Formula & Symmetry & Theory & Calculated band gap [eV] \\
\hline
Mg$_{3}$Se$_{2}$Te$_{3}$Zn$_{2}$ & R3m & PBEsol+D3(BJ) & 0.87 \\